Calculated properties

ωB97M-V//r2SCAN+rVV10 gives the reaction Ga* + 3 F* + HCOOH(g) → GaF2(HCOO)(g) + HF(g) at the added Ga atom (originally bonded to 6 F) on GaF<sub>3</sub>(01-12) with a single GaF<sub>3</sub> unit added (periodic surface cell, 2.01 nm² in area) (remark: r2SCAN+rVV10 missed its lab check on which materials etch) an overall ΔE per removed atom of 2.36 eV. r2SCAN ΔSCF on r2SCAN+rVV10 geometries predicts that a C atom (in C4H10AlO; bonded to H, O and 2 C) of the adsorbed product of the step N-H* + AlMe2(OiPr) → N-AlMe(OiPr)* + CH4 on TiN(111) slab capped by a complete layer of NH in place of the next N plane (coverage = 1.08/nm2) (remark: not checked against measurements; an idealized termination; the product may have lower forms; the hole is probably overscreened in this small cell) has a core-level C 1s binding-energy shift (relative to C bonded to H, O and 2 C in gaseous AlMe2(OiPr), after adding the adsorbate-free surface's work function) of -1.98 eV and a final-state (screening) part of the C 1s shift (relative to C bonded to H, O and 2 C in gaseous AlMe2(OiPr), after adding the adsorbate-free surface's work function) of -1.04 eV. r2SCAN+rVV10 predicts that SiMe3Cl adsorbed on Si(111), with one F on each top Si atom (undissociated, 0.87 molecules/nm²) (remark: an idealized termination) has a Bader net charge on the adsorbed molecule or its fragments of 0.03 e and a vacuum energy level shift on adsorption of -0.36 eV. PBEsol on r2SCAN geometries predicts that niobium diffusion via vacancies in palladium silicide (P-62m) (substitutional on the Pd site, paired with V_Pd) (remark: not checked against measurements; activation energies built on it missed their lab check) has a migration energy in the (001) plane of 1.91 eV and an energy of the highest solute–vacancy exchange transition state above the lowest-energy solute–vacancy pair of 1.91 eV. BEEF-vdW on rev-vdW-DF2 geometries predicts that an ordered monolayer of the phosphonic acid C4H11O3P (R-PO(OH)2 → RPO3H* + ½ H2, R = butyl) on clean Ru(10-10) single-crystal surface (coverage 3.49 molecules nm⁻², 2 per surface cell) (remark: not checked against measurements) has a reaction energy per molecule relative to the uncoated surface and gas-phase molecules (negative = favorable) of -2.17 eV and a work function of the bare surface of 4.96 eV. PBEsol gives polar Pca2₁ ZrO<sub>2</sub> with cation-site fractions of 6.25% Sc and 3.12% Mo (zero external stress, single Zr<sub>29</sub>Sc<sub>2</sub>MoO<sub>64</sub> SQS cell, concerted ferroelectric switching via tetragonal geometry) (remark: not checked against measurements) a ferroelectric switching barrier of 33.7 meV per formula unit, an energy of the switched state relative to the initial state, with the dopant sites unchanged of -0.6 meV per formula unit and a spontaneous polarization P<sub>s</sub> (half the switched charge along c) of 53.8 μC cm⁻². HSE06 gives a Si vacancy near the interface of SiO2 on Si0.75Ge0.25(110) strained to Si (8.7 Å into the Si0.75Ge0.25 from interface 1, at a site bonded to 3 Ge + 1 Si) (remark: one site in one model; this method missed its lab check) a Franck–Condon (vertical) charge transition level, 0 → -1, above the Si<sub>0.75</sub>Ge<sub>0.25</sub> valence band edge of 0.73 eV, a Franck-Condon relaxation energy in charge state -1 after the vertical transition from 0 of 0.13 eV, a Franck–Condon (vertical) charge transition level, -1 → 0, above the Si<sub>0.75</sub>Ge<sub>0.25</sub> valence band edge of 0.39 eV, a Franck-Condon relaxation energy in charge state 0 after the vertical transition from -1 of 0.20 eV and a ΔQ (0/-1) of 3.7 amu^½ Å. B3LYP-D4/C-PCM with no outer waters predicts that aqueous [Sn(C2H8N2)(C2H9N2)(OH)]²⁺ (distorted seesaw, singlet, ligand bound by 3 amine N, protonated at amine N; ligand, in any protonation state: ethylenediamine) has a minimum Sn–N(amine) bond distance of 2.352 Å, a maximum Sn–N_amine distance of 2.556 Å and a bond distance between tin and the hydroxyl oxygen of 2.128 Å. RPBE//rev-vdW-DF2 gives the reaction SiH3CH3* → CH3* + SiH3* on Ru/Si-terminated CsCl-type RuSi(110) precovered with 6.2 CO per nm² (slab area 0.97 × 10⁻¹⁴ cm² per cell) (remark: it may split as it lands; the surface itself rearranges) an activation energy from the adsorbed reactant of 1.68 eV. r2SCAN gives F_O in amorphous In-Ga oxide (In:Ga = 1:5) (at an O position whose bonds measured 1.85 and 1.86 Å to Ga and 2.18 Å to In before the defect was introduced) (remark: a learned potential made the glass; not checked against measurements; one site in one model) a Fermi level, counted upwards from the conduction band minimum, at which the ion takes two electrons and parts into a neutral O vacancy and a distant ion (charge +1) of 0.46 eV. r2SCAN gives an extra S atom in amorphous W2N (in one cell, at the most stable site, with nearby atoms W 2.35, W 2.37, W 2.47, W 2.49, W 2.53, N 2.62, N 2.66 Å away) (remark: a most stable site has a host atom moved to another place, and a lower one may have been missed; a learned potential made the glass) a vibrational frequency ν<sub>min</sub> of S (lowest of 3 modes, fixed host) of 306 1/cm, a S vibrational frequency (host atoms fixed, middle of three modes) of 384 1/cm and a ν<sub>max</sub> of the three S modes (host fixed) of 422 1/cm. HSE06 at r2SCAN's lattice gives Mg on In's site next to Si on In's site in zinc-blende InP (F-43m) (charge 0, Cs symmetry, local vibrational mode: the highest of 12 found about its light atoms, mainly a stretch of P-Si) (remark: further local modes may be missing) a vibrational wavenumber in the harmonic approximation using a cell with 64 sites and a single k point of 435 1/cm. PBEsol gives Nb cluster with 6 atoms on Pt(111) (lowest-lying isomer found, unreacted with the support) (remark: the same calculation in r2SCAN+rVV10 missed its lab check) a −E<sub>form</sub> per atom of the adsorbed cluster, relative to isolated adatoms (positive = stable) of -0.32 eV, an E<sub>detach</sub> (one atom to an isolated adatom) of -0.38 eV, a ΔE per atom relative to bulk metal of 0.39 eV, a fragmentation energy, N → 4 + 2 atoms, both fragments adsorbed of 0.13 eV and a fragmentation energy, N → 3 + 3 atoms, both fragments adsorbed of 0.24 eV. LDA gives planar-constrained hexagonal h-GaN with 8.33% of the cations replaced by Be and 8.33% by Ti (fully relaxed, single Ga<sub>40</sub>Be<sub>4</sub>Ti<sub>4</sub>N<sub>48</sub> SQS) (remark: not checked against measurements) an E − E<sub>wz</sub> of 365.6 meV per formula unit. HSE06 gives an interfacial As dangling bond (two Ga and one As back-bond) in Al2O3 on As-terminated GaAs(001) (1.2 Å into the GaAs from interface 1, the upper As-terminated (001) face of GaAs against Al2O3, total charge 0, reaction: As• + HF → As-F + H) (remark: one path at one site in one model; the dangling bond's spin starts on another atom; an end point may not be fully relaxed; not checked against measurements) a reaction energy from isolated reactants to isolated products of 1.36 eV. PBEsol on HSE06 geometries gives the Ag<sub>Zr</sub> defect in monoclinic zirconia (P2<sub>1</sub>/c) (charge 0, spin 1/2, about C1 symmetry, nucleus: O with 1 Ag at 1.98 Å and 2 Zr at 2.10 to 2.15 Å, 2.77 Å from the atom with the most spin) (remark: a lower, rearranged state exists) an isotropic hyperfine interaction with the oxygen-17 nucleus of -5.21 MHz, a ¹⁷O anisotropic HFCC A<sub>aniso</sub> (A∥ = A<sub>iso</sub> + 2A_aniso) of -4.67 MHz, a C<sub>Q</sub>(¹⁷O) of -6.62 MHz and a Voronoi spin population of the atom of 0.028 electrons. HSE06 predicts that the Fe<sub>i</sub> defect in α-alumina (most stable geometry for each charge state) (remark: the supercell may bias an open shell's anisotropy; not checked against measurements) has a lowest principal value of the elastic dipole tensor for q = +1, E<sub>F</sub> = E<sub>VBM</sub> (positive = expansive) of 13.4 eV, a median eigenvalue of P<sub>ij</sub> for q = +1 and E<sub>F</sub> = E<sub>v</sub> (positive = lattice expansion) of 13.4 eV and an elastic dipole tensor, max. principal value (q = +1, E<sub>F</sub> at VBM, > 0 for expansion) of 28.3 eV. B2GP-PLYP-D3(BJ)//ωB97X-D3(BJ) gives gaseous CoCp(CO)(OH2) (name: aqua(carbonyl)(cyclopentadienyl)cobalt) (remark: the singlet is spin-contaminated, so the true gap may differ much; a ground state's spin is unsure; spin-contaminated) a S–T gap E<sub>singlet</sub> − E<sub>triplet</sub> (without ZPVE) of -0.37 eV. HSE06 ΔSCF gives an added As atom (bonded to 3 O at 1.75 to 1.83 Å; 4.7 Å into the amorphous SiO2 from the interface at the Si face (0001) of 4H-SiC) at a Si dangling bond (backed by three O) with As in place of the Si (charge 0; 4.7 Å into the amorphous SiO2 from the interface at the Si face (0001) of 4H-SiC) in a stack of SiO<sub>2</sub> on 4H-SiC(0001) and (000-1) (remark: atoms' shifts narrowly missed their lab check; one small model of the interface) a difference of the As 3d binding energy from that of gaseous AsH3 (the solid's counted from the valence band maximum of 4H-SiC, and the gas's from the vacuum level) of -5.88 eV. r2SCAN+rVV10 gives a shorted capacitor of wurtzite Al0.67Sc0.33N (0001) between Al(111) electrodes (8 cation planes thick, ordered alloy with zigzag chains of the rarer cation, fcc Al strained to fit the film, abrupt single-domain model, polarized from bottom to top, with one N vacancy in the layer of cation plane 3 from the bottom, one per 55 Å², neutral cell, planes counted from the interface that the polarization points away from) (remark: not checked against measurements; an electrode reconstructed) an average cation Bader charge in cation layer 1 of 2.21 e, an average cation Bader charge in cation layer 2 of 2.22 e, an average cation Bader charge in cation layer 3 of 1.98 e, an average cation Bader charge in cation layer 4 of 2.22 e, an average cation Bader charge in cation layer 5 of 2.23 e and an average cation Bader charge in cation layer 6 of 2.22 e. LDA gives monoclinic P21/c HfO<sub>2</sub> with 6.25% cation-site Nd doping and 1.56% of O sites vacant for charge compensation (on a (001) polar-phase template at 0% epitaxial strain, in its own energetically favored orientation, one Hf<sub>30</sub>Nd<sub>2</sub>O<sub>63</sub> quasirandom configuration) (remark: not checked against measurements) an energy difference from the polar Pca2_1 film, E − E<sub>film</sub>(Pca2_1) of -21.6 meV per formula unit. optB88-vdW//rev-vdW-DF2 predicts that the Langmuir–Hinshelwood step H<sub>2</sub>* + F* → HF* + H* on the (321) surface of Mo precovered with 10.8 F per nm² (slab area 1.11 × 10⁻¹⁴ cm² per cell) (remark: the same calculation in rev-vdW-DF2 missed its lab check on clean surfaces' barriers; it binds differently on the clean surface) has a change in transition-state energy from the clean surface, with both energies relative to the gas of 1.18 eV. r2SCAN on HSE06 geometries predicts that a Li<sub>Al</sub>-Sc<sub>Al</sub> pair in w-aluminum nitride (charge +1, spin 3/2, about Cs symmetry, nucleus: N with 3 Al at 1.89 to 1.92 Å and 1 Li at 2.07 Å, 3.53 Å from the atom with the most spin, mean of 2 alike) has an e²Qq/h (¹⁴N) of 4.86 MHz and a Voronoi spin population of the atom of 0.668 electrons. G0W0@ωB97X-D3(BJ)//ωB97X-D3(BJ) predicts that gaseous PMe2(NCO) (name: (isocyanato)dimethylphosphine) has an ionisation energy of occupied level 1, counted from the highest, degenerate levels grouped of 9.1 eV, an ionisation energy of occupied level 2, counted from the highest, degenerate levels grouped of 10.8 eV, an ionisation energy of occupied level 3, counted from the highest, degenerate levels grouped of 12.2 eV, an ionisation energy of occupied level 4, counted from the highest, degenerate levels grouped of 12.8 eV, an ionisation energy of occupied level 5, counted from the highest, degenerate levels grouped of 14.3 eV and an ionisation energy of occupied level 6, counted from the highest, degenerate levels grouped of 14.6 eV. r2SCAN+rVV10 gives a single Ir adatom at a close-packed step on the Al(100) surface (remark: this method missed its lab check on metal adatoms; the adatom is metastable, as it's lower once it enters or rearranges the surface) an adsorption energy of the adatom attached to the step from the lower terrace, free-atom reference (negative = bound) of -8.276 eV. r2SCAN-D4/SMD//B3LYP-D4 with no outer waters predicts that the aqueous conversion of [Pb(C2H3N3)2(H2O)3]²⁺ (roughly square pyramidal, singlet, ligand bound by 2 ring N, protonated at ring N ×2) to [Pb(C2H3N3)2(H2O)]²⁺ (trigonal pyramidal, singlet, ligand bound by 2 ring N, protonated at ring N ×2) (balanced by liquid water; ligand, in any protonation state: 1,2,4-triazole) (remark: not checked against measurements) has a standard Gibbs energy difference (products − reactants) at 25 °C of 1.6 kJ mol⁻¹. r2SCAN+rVV10 gives the reaction O-H* + GaEt3 → O-GaEt2* + C2H6 (first ligand exchange) on OH-functionalized amorphous InGaZnO<sub>4</sub> (6.9 groups/nm²) (simulation box cross-sectional area: 1.16 nm2) (remark: one patch of a glass that a learned potential made) a product bond length r(Ga–O) for the newly formed bond of 1.94 Å. HISS predicts that a Zn<sub>Ga</sub>-V<sub>As</sub> pair in ZB gallium arsenide (spin state with total moment 1 μB for defect charge +1 and 0 μB for defect charge 0, metastable form of the defect at charge 0) (remark: one charge is never the lowest (negative U); such values missed their lab check) has a classical (Franck-Condon) emission energy for radiative electron capture at charge +1 of 0.61 eV and a Franck-Condon photoionization energy for hole release from charge +1 of 1.11 eV. B3LYP-D4/C-PCM with no outer waters predicts that [Mo(C<sub>6</sub>H<sub>6</sub>O<sub>7</sub>)(OH)<sub>2</sub>(H<sub>2</sub>O)] in water (distorted octahedral, triplet, ligand bound by 1 alcohol OH and 2 carboxyl O, protonated at carboxyl O and coordinated alcohol O; ligand, in any protonation state: citrate) has a maximum harmonic vibrational wavenumber of 3789 1/cm. r2SCAN+rVV10 gives the etch step *Ta + *OH + HF(g) → *Ta-F + H2O(g) (HF turning OH into H2O) on amorphous Ta<sub>2</sub>O<sub>5</sub> slab terminated with OH at an areal density of 4.7 nm⁻² (one Ta whose initial Ta–O distances are 1.90, 1.90, 1.90, 2.04, 2.09, 2.10 Å, in a 1.27 nm² cell) (remark: not checked against measurements; one patch of a glass that a learned potential made; other bonds change too; the surface is metastable, as it has a lower form) a reactant adsorption energy (negative if bound) of -1.05 eV. HISS predicts that interstitial F in amorphous In-Ga-Zn oxide (In:Ga:Zn = 2:2:1) (at a site where it rests at charge -1 as a fluoride ion, with F bonded to In at 2.18 Å, In at 2.32 Å, Fermi level at the conduction band minimum, against ½F2) (remark: a learned potential made the glass; not checked against measurements; one site in one model) has an energy required to form the defect in charge state -1 of -3.90 eV. r2SCAN+rVV10 gives perovskite SrZrO<sub>3</sub> with 1 Ga substituting for Zr and 1 H interstitial per 8 formula units (most stable of the configurations tested, unstressed, P1 space group) (remark: not checked against measurements) a Zr effective coordination number of 6, a maximum atomic displacement of Zr relative to its ideal position of 0.12 Å, an average Ga bond length of 2.012 Å, a shortest Ga bond length of 1.912 Å, a Ga effective coordination number of 5.7 and a maximum atomic displacement of Ga relative to its ideal position of 0.18 Å.